DFT results

compound, space group, system, functional, remark, result
Au₂Al, -, "(110) slab, about 10 Å thick, with Ag for the outermost Au", HSE, -, average DOS within approximately ±0.2 eV of the Fermi level 0.211 states/eV per atom
Ti₂SnN(11-20) surface, #160, 4.6 Å film, DFT-LDA, -, average DOS within approximately ±0.2 eV of the Fermi level 0.702 states/eV per atom
CoGe₂, -, "(100) slab, about 7 Å thick, with Pt for the outermost Co", GGA-PBEsol, -, average DOS within approximately ±0.2 eV of the Fermi level 0.537 states/eV per atom
SrRhZn, -, "(100) slab, about 9 Å thick (on the ordered crystal's own axes)", rMS-RPBEl, doubtful, average DOS within approximately ±0.2 eV of the Fermi level 0.334 states/eV per atom
Y₅AuSe₄(100) surface, #87, 4.5 Å film, r²SCAN, doubtful, average DOS within approximately ±0.2 eV of the Fermi level 0.686 states/eV per atom
CaLaZn, I4mm, "(110) surface, 5.1 Å film", SG4, -, average DOS within approximately ±0.2 eV of the Fermi level 1.359 states/eV per atom
Ti₃W, #63, -, r²SCAN, -, average DOS within approximately ±0.2 eV of the Fermi level 1.417 states/eV per atom
SrNi₂In₂(110) surface, #12, 11.4 Å film, HSE, -, average DOS within approximately ±0.2 eV of the Fermi level 0.455 states/eV per atom
BaSc₂As₂(101) surface, #139, 8.3 Å film, GGA-PBEsol, -, average DOS within approximately ±0.2 eV of the Fermi level 1.133 states/eV per atom
MgZrZn₂, -, "(110) slab, about 9 Å thick", r²SCAN, -, average DOS within approximately ±0.2 eV of the Fermi level 0.616 states/eV per atom
VNi₂Zn(110) surface, #123, 9.0 Å film, HSE, -, average DOS within approximately ±0.2 eV of the Fermi level 0.472 states/eV per atom
AuAg₂In(100) surface, #119, 8.3 Å film, r²SCAN, doubtful, average DOS within approximately ±0.2 eV of the Fermi level 0.300 states/eV per atom
Pd₃CuZn(001) surface, #63, 8.1 Å film, r2SCAN+SOC, -, average DOS within approximately ±0.2 eV of the Fermi level 0.395 states/eV per atom
MnHgTe₂(11-20) surface, #166, 7.6 Å film, r²SCAN, -, average DOS within approximately ±0.2 eV of the Fermi level 0.358 states/eV per atom; spin polarisation of the electronic states near the Fermi level 45.64 %; largest local spin magnetic moment μ_spin 3.907 μ_B
BaCuCrAs₂, #119, -, MVS, -, average DOS within approximately ±0.2 eV of the Fermi level 0.385 states/eV per atom; spin polarisation of the electronic states near the Fermi level 99.99 %; largest local spin magnetic moment μ_spin 3.322 μ_B
CaLaO₄, #8, -, GGA-PBEsol, -, average DOS within approximately ±0.2 eV of the Fermi level 0.995 states/eV per atom